{"formula": "trigonal PtSTe", "sg": "P3m1", "xc": "rSCAN", "remark": "doubtful: it includes the strain energy of another functional's geometry", "enthalpy of formation [eV per atom]": -0.4}
{"formula": "SnSSe", "case": "2D form, bilayer, one layer rotated by 180°, Se directly above Se", "xc": "PBEsol+D3", "interlayer binding energy E_b of the two sheets [J m⁻²]": 0.349}
{"formula": "monoclinic Co₄Ru", "sg": "C2/m", "xc": "optB86b-vdW", "near-Fermi-level density of states (DOS, window half-width ≈ 0.4 eV) [states/eV per atom]": 1.522, "spin polarization around the Fermi energy [%]": -18.29, "largest on-site spin moment [Bohr magnetons]": 1.332}
{"formula": "ZrSSe", "case": "sheet, two layers, turned 180°, S over Se", "xc": "PBE+D3(BJ)", "length of lattice vector a [Å]": 3.690, "mean nearest-neighbor separation [Å]": 2.598, "vertical distance between the top and bottom atoms [Å]": 9.511, "vertical separation of the two layer centers [Å]": 6.460}
{"formula": "tetragonal SnAl₃", "sg": "I4/mmm", "xc": "PET-OMat-S (machine-learned potential)", "enthalpy of formation [eV per atom]": 0.1}
{"formula": "orthorhombic ZnCdO₂", "sg": "Pmc2₁", "xc": "HSE", "computed bandgap energy [eV]": 1.6}
{"formula": "SiGeO4", "sg": "F-43m", "xc": "GGA-PBEsol", "remark": "doubtful", "directionally averaged hole effective mass (harmonic mean) [m₀]": 1.691}
{"formula": "GeSb2Se4", "case": "sheet, two layers, turned 180°, Se over Se", "xc": "r²SCAN", "remark": "doubtful", "workfunction [eV]": 5.8}